DFT results

PET-OMAD-S (machine-learned potential) run on CsMgI3 (P6_3/mmc, #194), (10-10) surface, 14.1-Å-thick slab finished: surface energy = 0.05 J/m2
SevenNet-0 (machine-learned potential) run on BaPb5HfO8 (Immm, #71) finished: formation energy = -1.69 eV/atom
LDA run on BeCN2 (I-42d, #122), (110) surface, 8.1-Å-thick slab (remark: doubtful: it includes the strain energy of another functional's geometry) finished: surface energy = 0.59 J/m2
HSE06 run on Sr4PbSe5 (I4/m, #87), neutral missing Sr atom, 30-atom supercell, elemental reference states finished: formation energy = 6.76 eV
HSE06 run on WCo2Pt (I-4m2, #119), (100) surface, 5.5-Å-thick slab (remark: doubtful: it includes the strain energy of another functional's geometry) finished: surface energy = 2.54 J/m2
HSE06 run on LiTl2TiCl6 (P-3m1), (10-10) surface, 5.9 Å film finished: surface energy = 0.05 J/m2
MACE-MPA-0 (machine-learned potential) run on NbRh (P2_1/m, #11), (010) surface, 9.1-Å-thick slab finished: surface energy = 2.03 J/m2
PBEsol run on Na2MgIrO4 (P2/m) finished: density of states within about 0.4 eV of the Fermi level = 0.454 states/eV per atom, spin polarisation near the Fermi level = -20.63 %, shear modulus (Hill average) = 66.02 GPa, Young's modulus (Hill average) = 165.6 GPa, largest spin moment on one atom = 0.323 μB, Poisson's ratio (Hill average) = 0.254
HSE06 run on Fe5Pt3PdNi (P4mm), (110) surface, 5.6 Å film (remark: doubtful: it includes the strain energy of another functional's geometry) finished: surface energy = 1.92 J/m2
HSE06 run on Ga2Al2N3P (Cmm2, #35), neutral Al on the Ga site, cell size N_atoms = 32 finished: mean outward shift of the defect site's first shell of neighbours = -0.048 Å, largest shift of a host atom = 0.060 Å
PET-OMat-S (machine-learned potential) run on Mn3Ga2Al (Cmmm, #65) finished: volume = 13.3 Å³/atom
r2SCAN run on Rh3CuAl4 (Pmmm, #47), neutral missing Al atom (next to 4 Cu and 4 Rh), cell size N_atoms = 32 finished: density of states within about 0.4 eV of the Fermi level = 0.380 states/eV per atom